Simulation summary

## Li2CdPd [Fm-3m], Sb substituting for Pd, 1 in 8
DFT-r2SCAN results
substitution energy: -0.24 eV

## SiGe3N4O2 [P1], C substituting for N (site 2 of 4), 1 in 12
DFT-PBE results
substitution energy: 2.82 eV

## TaSiC<sub>2</sub> [R3m, #160], P<sub>Si</sub>, 1-in-7 replacement
MACE-MPA-0 (machine-learned potential) results
substitution energy: 0.79 eV

## ordered PbS<sub>0.75</sub>Se<sub>0.25</sub> [P4/mmm, #123], P<sub>S</sub> (site 1 of 2), 1-in-12 replacement
DFT-PBEsol results
substitution energy: 1.73 eV

## Ge<sub>5</sub>Si<sub>7</sub> [P3m1, #156], P<sub>Si</sub> (site 4 of 7), 1-in-21 replacement
PW91 results
remark: doubtful: it includes the strain energy of another functional's geometry
substitution energy: 0.47 eV

## rhombohedral BaTiO3 [R3m], Fe substituting for Ti, 1 in 7
AM05 results
remark: doubtful: it includes the strain energy of another functional's geometry
substitution energy: 6.74 eV

## Ir<sub>2</sub>Pd [I4/mmm, #139], In<sub>Ir</sub>, 1-in-18 replacement
PET-OMAD-S (machine-learned potential) results
substitution energy: 0.06 eV

## CdI2-type tin diselenide, I<sub>Se</sub>, 1-in-18 replacement
DFT (LDA) results
remark: doubtful: it includes the strain energy of another functional's geometry
substitution energy: -0.42 eV

## shandite Ni<sub>3</sub>Sn<sub>2</sub>S<sub>2</sub>, Ti<sub>Sn</sub> (8-fold site), 1-in-8 replacement
DFT-PBEsol results
remark: doubtful
substitution energy: 0.08 eV

## potassium nitrate (KNO<sub>3</sub>) [R3m, #160], Sr<sub>K</sub>, 1-in-7 replacement
DFT-r2SCAN results
remark: doubtful
substitution energy: -1.21 eV

## In<sub>2</sub>AlSb<sub>3</sub> [P3m1, #156], Cd<sub>Al</sub>, 1-in-4 replacement
DFT-PBE results
substitution energy: 0.44 eV

## Cd<sub>3</sub>Hg<sub>3</sub>Se<sub>2</sub>Te<sub>4</sub> [P1, #1], I<sub>Se</sub> (site 1 of 2), 1-in-4 replacement
DFT (LDA) results
remark: doubtful: it includes the strain energy of another functional's geometry
substitution energy: 0.28 eV